Relaxed structures from a DFT study of an extra O atom in amorphous TiSi

They can include metastable forms, forms that only their symmetry keeps from distorting, and reference structures, such as a clean host or a free molecule. Many lattices were held, and may come from another functional. Learned potentials proposed many of the starting structures, and made any amorphous part.

A cell of the glass with one added O atom (1 O, 54 Si and 54 Ti atoms), relaxed in r2SCAN:
109
Lattice="11.8635 -0.1033 0.1679 -0.1041 11.6021 0.0226 0.1663 0.0246 11.7166" pbc="T T T"
Si 1.31 7.881 0.19
Ti 3.208 9.721 0.335
Si 10.415 9.751 0.583
Si 2.706 4.694 0.658
Ti 9.279 2.791 0.846
Si 10.928 4.818 0.847
Ti 0.784 3.045 0.89
Ti 6.359 2.1 1.01
Si 8.464 5.238 1.102
Ti 2.001 0.389 1.21
Si 5.099 4.687 1.174
Si 4.654 0.163 1.277
Si 6.674 10.471 1.394
Ti 7.942 7.929 1.608
Ti 3.773 2.548 1.974
Ti 8.972 11.36 2.025
Si 2.801 7.896 2.062
Ti 0.676 9.624 2.098
Si 11.044 1.443 2.19
Ti 0.734 6.329 2.159
Ti 5.306 8.506 2.596
Si 6.319 6.058 2.651
Si 9.906 6.206 2.7
Ti 10.024 8.631 2.833
Si 1.865 4.027 2.914
Si 3.34 10.099 2.89
O 1.023 11.408 2.95
Si 7.963 1.954 2.991
Ti 3.718 5.806 3.092
Ti 11.197 3.931 3.335
Ti 6.331 0.121 3.65
Ti 1.251 1.663 3.643
Ti 8.235 4.388 3.608
Si 7.655 9.596 3.619
Si 5.754 2.828 3.688
Si 0.132 8.226 4.118
Si 3.782 0.979 4.154
Si 10.303 10.647 4.189
Ti 7.837 7.19 4.439
Ti 9.962 1.482 4.455
Ti 2.562 8.078 4.594
Si 1.301 5.626 4.657
Ti 1.305 10.559 4.776
Ti 3.136 3.565 5.004
Si 5.204 7.707 5.003
Ti 5.858 4.994 5.18
Ti 10.597 6.139 5.154
Ti 4.284 10.225 5.201
Si 9.723 8.642 5.366
Si 9.848 3.69 5.489
Si 8.241 0.035 5.665
Si 3.576 5.995 5.692
Ti 7.542 2.498 5.806
Si 0.227 0.969 5.89
Ti 0.341 3.474 5.974
Si 8.22 5.28 6.108
Si 5.863 0.422 6.213
Si 5.023 2.663 6.236
Ti 6.993 9.465 6.249
Ti 2.846 0.748 6.535
Ti 0.164 8.324 6.731
Ti 10.256 10.64 6.793
Si 6.644 6.983 6.897
Si 2.529 9.555 6.875
Si 9.814 1.553 7.055
Ti 1.636 5.746 7.31
Ti 9.224 7.379 7.419
Si 2.444 3.098 7.475
Ti 4.206 7.819 7.475
Si 10.265 5.037 7.598
Si 0.734 10.725 7.63
Ti 4.53 4.71 7.709
Si 4.995 10.552 7.967
Si 6.595 3.111 8.232
Ti 7.428 0.343 8.324
Ti 0.152 1.422 8.446
Si 0.254 4.01 8.544
Si 8.679 9.665 8.464
Ti 4.557 1.608 8.561
Ti 7.587 5.38 8.717
Ti 6.578 8.604 9.03
Si 11.38 7.009 9.116
Si 9.768 0.103 9.219
Ti 9.249 2.673 9.241
Si 3.091 6.041 9.35
Si 5.365 6.457 9.446
Ti 1.715 8.4 9.364
Ti 2.674 11.25 9.425
Ti 11.005 9.575 9.61
Si 4.151 9.018 9.796
Ti 2.493 3.501 9.931
Si 8.873 7.575 9.968
Si 6.46 1.867 10.197
Ti 9.828 5.17 10.27
Ti 5.157 4.083 10.466
Ti 5.563 11.114 10.58
Si 1.359 1.367 10.695
Si 11.404 3.046 10.725
Ti 0.955 5.648 10.671
Si 7.67 3.949 10.986
Si 4.049 1.607 11.123
Ti 8.323 9.833 11.052
Si 8.283 0.782 11.206
Si 0.977 10.291 11.237
Ti 6.912 6.475 11.413
Ti 10.878 0.584 11.457
Ti 3.915 6.914 11.659
Si 5.902 8.79 11.677
Ti 10.678 7.306 11.843

A cell of the glass after its guest was taken out (54 Si and 54 Ti atoms), relaxed in r2SCAN:
108
Lattice="11.8635 -0.1033 0.1679 -0.1041 11.6021 0.0226 0.1663 0.0246 11.7166" pbc="T T T"
Si 1.356 7.791 0.116
Ti 10.512 7.323 0.195
Ti 3.165 9.721 0.319
Si 2.76 4.712 0.656
Si 10.355 9.76 0.671
Ti 9.254 2.83 0.852
Ti 0.848 3.094 0.857
Si 10.936 4.842 0.862
Ti 6.333 2.052 1.024
Si 8.531 5.342 1.127
Si 5.156 4.683 1.2
Si 4.516 0.159 1.283
Si 6.59 10.542 1.388
Ti 1.828 0.282 1.501
Ti 7.976 8.056 1.662
Ti 8.871 11.484 1.931
Ti 3.761 2.555 1.956
Si 2.843 7.835 2.028
Ti 0.732 9.337 2.017
Si 11.044 1.574 2.131
Ti 0.778 6.302 2.155
Ti 5.259 8.573 2.603
Si 6.332 6.154 2.685
Si 9.931 6.377 2.751
Si 1.883 4.05 2.904
Si 3.11 10.068 2.906
Si 7.945 1.993 3.031
Ti 3.761 5.786 3.118
Ti 10.052 8.905 3.077
Si 11.29 11.158 3.16
Ti 11.195 3.955 3.349
Ti 6.214 0.212 3.63
Ti 8.243 4.451 3.61
Si 7.548 9.709 3.648
Ti 1.095 1.792 3.709
Si 5.728 2.921 3.666
Si 3.444 0.781 3.96
Si 0.163 8.106 4.167
Ti 9.972 1.374 4.456
Ti 7.896 7.263 4.487
Ti 2.596 8.046 4.584
Si 1.3 5.608 4.678
Ti 1.3 10.552 4.71
Ti 3.128 3.528 4.987
Si 5.221 7.665 4.993
Ti 4.335 10.187 5.143
Ti 5.878 5 5.208
Ti 10.593 6.032 5.231
Si 9.821 3.62 5.464
Si 9.902 8.537 5.509
Si 8.217 0.024 5.681
Si 3.58 5.962 5.704
Ti 7.521 2.496 5.79
Si 0.178 0.899 5.926
Ti 0.315 3.424 5.994
Si 8.223 5.257 6.125
Si 5.839 0.421 6.21
Si 4.996 2.648 6.224
Ti 6.992 9.45 6.298
Ti 2.833 0.732 6.499
Ti 0.284 8.278 6.743
Si 2.559 9.611 6.841
Ti 10.206 10.624 6.795
Si 6.637 6.963 6.932
Si 9.771 1.525 7.077
Ti 1.637 5.705 7.324
Si 2.462 3.081 7.469
Ti 9.209 7.314 7.477
Ti 4.165 7.795 7.489
Si 10.227 4.957 7.644
Si 0.705 10.702 7.594
Ti 4.566 4.694 7.71
Si 4.989 10.538 7.962
Si 6.596 3.096 8.24
Ti 7.417 0.343 8.335
Ti 0.146 1.375 8.497
Si 0.277 3.954 8.548
Si 8.672 9.64 8.475
Ti 4.553 1.595 8.557
Ti 7.593 5.36 8.749
Si 11.387 6.963 9.107
Ti 6.569 8.589 9.053
Si 9.757 0.09 9.213
Ti 9.257 2.688 9.254
Ti 1.724 8.386 9.328
Ti 2.631 11.226 9.35
Si 3.111 5.983 9.357
Si 5.385 6.433 9.434
Ti 10.992 9.551 9.598
Si 4.137 9.038 9.785
Ti 2.493 3.447 9.935
Si 8.892 7.59 10.003
Si 6.423 1.874 10.21
Ti 9.827 5.17 10.315
Ti 5.146 4.091 10.492
Ti 5.53 11.12 10.556
Si 11.417 3.043 10.737
Ti 0.962 5.601 10.66
Si 1.399 1.298 10.793
Si 7.658 3.966 11.04
Si 4.041 1.597 11.117
Ti 8.299 9.857 11.062
Si 8.279 0.822 11.159
Si 0.929 10.263 11.238
Ti 10.867 0.579 11.436
Ti 6.928 6.517 11.441
Ti 3.981 6.918 11.62
Si 5.903 8.818 11.689

A cell of the glass with one added O atom (1 O, 54 Si and 54 Ti atoms), relaxed in r2SCAN:
109
Lattice="11.635 0.0696 -0.0182 0.0694 11.7844 0.1987 -0.0184 0.195 11.8567" pbc="T T T"
Si 9.544 2.077 0.271
Ti 9.117 4.565 0.696
Ti 2.381 8.951 0.659
Si 4.505 1.082 0.946
Ti 2.174 6.05 0.878
Si 7.591 6.557 0.89
Si 11.603 7.982 0.906
Ti 7.048 2.12 1.102
Ti 7.143 9.177 1.087
Ti 2.126 1.935 1.204
Ti 4.926 7.359 1.184
Si 9.729 9.711 1.244
Si 4.693 10.029 1.242
Si 11.319 5.651 1.279
Si 1.271 11.374 1.309
Si 7.984 11.46 1.599
Si 11.328 2.633 1.785
Ti 10.392 0.237 1.893
Ti 4.373 4.028 2.054
O 6.207 3.539 2.177
Ti 9.559 7.359 2.413
Ti 0.32 9.631 2.718
Ti 7.216 5.17 2.977
Ti 3.074 10.879 3.025
Ti 5.911 11.576 3.026
Si 8.741 3.163 3.05
Si 2.581 8.135 3.117
Si 3.818 1.488 3.155
Si 2.665 5.394 3.236
Si 7.234 7.752 3.417
Si 8.217 0.84 3.517
Si 4.779 6.438 3.5
Ti 1.054 0.926 3.595
Ti 0.425 6.735 3.587
Ti 0.847 3.844 3.658
Ti 8.67 9.997 3.656
Ti 6.193 2.477 3.923
Si 10.049 5.098 3.881
Ti 4.962 8.925 3.866
Si 10.646 8.68 4.489
Ti 10.463 2.295 4.579
Si 11.009 11.087 4.59
Ti 3.282 3.251 4.825
Si 5.511 4.672 4.809
Ti 1.706 9.525 5.294
Ti 2.604 6.512 5.372
Ti 9.035 6.978 5.416
Ti 8.1 4.293 5.501
Si 2.484 0.334 5.595
Si 7.26 9.061 5.561
Si 4.442 10.689 5.566
Ti 5.911 6.964 5.73
Ti 6.895 11.563 5.674
Si 9.273 0.37 5.769
Si 4.761 1.352 5.764
Si 1.044 2.469 5.87
Si 7.369 2.093 6.233
Ti 11.334 4.926 6.245
Si 0.152 7.42 6.176
Si 3.98 8.49 6.617
Ti 0.104 0.165 6.714
Ti 9.582 9.744 6.658
Ti 4.981 3.76 7.019
Si 9.717 2.752 7.136
Si 2.269 4.339 7.054
Si 6.974 5.667 7.439
Si 3.969 6.087 7.387
Si 0.367 9.461 7.734
Ti 5.978 9.975 7.716
Ti 2.974 1.787 7.797
Si 9.31 5.16 7.801
Si 7.817 8.002 7.797
Ti 2.858 10.519 7.872
Si 5.819 1.403 7.987
Ti 1.992 7.537 8.123
Ti 0.463 2.825 8.447
Ti 7.42 3.391 8.37
Ti 10.372 7.491 8.389
Ti 8.279 11.962 8.356
Ti 5.425 7.481 8.809
Si 0.44 5.337 8.886
Si 1.196 0.211 9.127
Si 10.547 0.764 9.057
Si 9.581 9.846 9.267
Si 5.585 4.911 9.379
Si 4.593 11.719 9.358
Ti 3 4.998 9.546
Ti 9.662 3.227 9.783
Ti 7.946 6.048 9.797
Si 2.095 9.454 10.02
Si 7.394 1.711 10.187
Si 7.311 9.96 10.151
Si 2.213 2.393 10.273
Ti 4.866 2.534 10.413
Si 10.299 5.858 10.506
Ti 0.741 7.258 10.577
Ti 4.731 9.523 10.629
Si 3.326 7.402 10.707
Si 7.19 3.977 10.97
Si 6.592 7.818 10.975
Ti 0.073 1.323 11.25
Ti 9.322 8.185 11.226
Ti 9.075 11.685 11.155
Ti 0.393 4.106 11.343
Ti 11.58 10.406 11.303
Ti 2.987 11.728 11.321
Si 4.679 5.479 11.61
Ti 6.141 11.765 11.601
Si 2.921 4.029 11.836

A cell of the glass with one added O atom (1 O, 54 Si and 54 Ti atoms), relaxed in r2SCAN:
109
Lattice="11.7049 -0.2435 0.2942 -0.2384 11.8014 0.0396 0.2898 0.0409 11.7197" pbc="T T T"
Si 2.197 2.169 0.078
Ti 4.689 0.856 0.251
Ti 4.168 3.88 0.391
Si 8.736 2.426 0.55
Si 1.587 7.894 0.607
Ti 10.234 4.543 0.666
Si 2.726 10.377 0.749
Si 11.407 2.298 0.886
Si 0.686 5.795 0.852
Si 5.261 6.291 0.945
Ti 9.961 0.219 1.091
Ti 10.621 7.489 1.311
Ti 7.135 4.588 1.443
Si 5.564 10.344 1.541
Ti 1.434 0.317 1.551
Si 3.023 5.78 1.57
Ti 3.873 8.323 1.714
Si 5.766 2.452 1.944
Si 3.376 2.061 2.107
Ti 1.337 3.667 2.227
Si 10.855 10.039 2.154
Ti 7.484 0.45 2.289
Ti 8.42 9.531 2.253
Si 6.554 7.818 2.364
Ti 1.14 9.147 2.652
Ti 9.458 2.84 2.945
Ti 8.582 6.289 3.053
Si 10.858 5.069 3.213
Ti 4.949 0.452 3.281
Si 11.468 1.291 3.459
Ti 4.887 6.343 3.496
Ti 1.453 6.468 3.467
Si 2.938 10.485 3.601
Si 9.257 11.52 3.843
Ti 4.48 3.499 3.914
Ti 5.501 9.416 3.941
Si 0.57 11.19 3.917
Si 6.873 4.65 4.001
Si 6.837 2.125 4.155
O 0.191 8.07 4.198
Ti 2.292 1.518 4.305
Si 3.235 8.19 4.259
Si 7.849 8.38 4.462
Ti 10.342 9.161 4.574
Si 2.1 4.148 4.877
Si 6.719 11.422 4.938
Si 9.122 4.464 5.054
Ti 11.397 3.227 5.156
Ti 8.931 1.676 5.642
Ti 1.277 9.122 5.583
Si 4.884 1.573 5.688
Si 5.086 5.159 5.684
Ti 10.954 6.47 5.683
Si 4.974 7.621 5.846
Ti 4.187 10.748 5.846
Ti 7.466 6.258 5.924
Ti 11.175 0.054 5.984
Ti 2.804 6.288 6.007
Ti 6.695 3.38 6.344
Si 1.74 11.49 6.304
Si 1.451 2.133 6.523
Si 8.761 10.549 6.461
Si 9.098 8.069 6.634
Ti 6.65 9.145 6.726
Ti 3.521 3.668 7.22
Ti 6.924 0.444 7.343
Si 10.892 2.15 7.441
Ti 0.764 4.654 7.393
Si 1.046 7.466 7.419
Ti 9.744 4.4 7.497
Ti 3.651 0.881 7.754
Ti 5.231 6.1 7.947
Ti 3.506 8.427 8.052
Si 9.573 0.181 8.219
Si 8.358 2.415 8.198
Si 7.41 4.903 8.225
Si 5.037 10.437 8.231
Ti 0.495 0.236 8.368
Si 10.667 6.567 8.446
Ti 10.519 9.342 8.402
Si 1.364 9.772 8.522
Si 2.659 5.98 8.597
Si 1.604 2.382 8.903
Ti 8.255 7.186 8.88
Ti 6.001 2.943 9.066
Si 5.903 8.101 9.332
Ti 7.7 10.066 9.265
Si 5.585 0.439 9.574
Si 4.232 4.643 9.703
Si 3.784 2.288 9.881
Si 11.039 4.771 9.88
Ti 10.716 2.223 10.065
Ti 0.761 7.199 10.078
Ti 2.636 11.626 10.207
Ti 8.05 0.943 10.324
Ti 8.629 4.016 10.288
Si 2.663 9.073 10.381
Si 9.995 11.133 10.374
Ti 1.67 4.333 10.513
Ti 6.473 5.558 10.515
Ti 3.874 6.898 10.781
Si 9.63 8.585 10.839
Si 0.57 0.686 10.878
Ti 5.02 9.99 10.885
Ti 0.272 9.926 11.171
Si 6.714 2.892 11.443
Si 8.856 6.286 11.611
Ti 7.076 8.21 11.631
Si 7.8 10.666 11.812
